At the r2SCAN+SOC level, Bi substituting for Ge in chalcopyrite CdGeAs2 in I-42d (1 in 10) (remark: doubtful: it includes the strain energy of another functional's geometry) shows a substitution energy of 1.40 eV.
At the r2SCAN level, a Sn-for-Ga substitution (SnGa) in Ba3Ga2Si4 in C2/m (1-in-6 replacement) shows a substitution energy of 0.54 eV.
According to r2SCAN, Mg substituting for Ga (site 4 of 4) in Ga4Al2PSb5 in P3m1 (1 in 12) has a substitution energy of 0.18 eV.
At the PBEsol level, a Ge-for-Mg substitution (GeMg) in bridgmanite (magnesium metasilicate) in Pnma (1-in-8 replacement) shows a substitution energy of 5.22 eV.
At the GAM level, an In-for-Y substitution (InY) in LaYSeS in R3m (1-in-7 replacement) (remark: doubtful: it includes the strain energy of another functional's geometry) shows a substitution energy of 2.37 eV.
At the r2SCAN level, a Mg-for-Zn substitution (MgZn) (6-fold site) in Ti3Zn3N in Fd-3m (1-in-12 replacement) shows a substitution energy of 0.98 eV.
According to r2SCAN+SOC, a Si-for-Al substitution (SiAl) in MgLa2Al in P4/mmm (1-in-8 replacement) has a substitution energy of -0.36 eV.
According to optB88-vdW, a Fe-for-Li substitution (FeLi) (3-fold site) in lithium oxide in Pnma (1-in-16 replacement) has a substitution energy of 4.50 eV.
At the PBEsol level, In substituting for Re in a sheet of ZrReSe4 (1 in 6) shows a substitution energy of 0.30 eV.
According to r2SCAN, a Zn-for-Bi substitution (ZnBi) in Rb2LaBiSe4 in P2/m (1-in-4 replacement) has a substitution energy of 1.43 eV.
At the SG4 level, Be substituting for Si (next to 4 Hf and 4 Si) in HfSi2 in C2/c (1 in 20) shows a substitution energy of 0.63 eV.
According to HSE06, an Au-for-Ru substitution (AuRu) in Sc2RuAgC in P4/mmm (1-in-6 replacement) has a substitution energy of 0.69 eV.
According to PBEsol, V substituting for Mo in Nb3Mo in Fm-3m (1 in 8) has a substitution energy of 0.44 eV.
At the PBEsol level, a Cd-for-In substitution (CdIn) (site 3 of 5) in Sr3ScIn12 in P4/mmm (1-in-24 replacement) shows a substitution energy of 0.16 eV.
According to TM, a Sb-for-Ag substitution (SbAg) in wurtzite-stannite Ag2HgSnSe4 (1-in-8 replacement) (remark: doubtful: it includes the strain energy of another functional's geometry) has a substitution energy of 0.56 eV.
At the PET-OMAD-S (machine-learned potential) level, a Te-for-P substitution (TeP) (3-fold site) in Sr3Ag2Zn2P4 in P-3m1 (1-in-12 replacement) shows a substitution energy of 0.19 eV.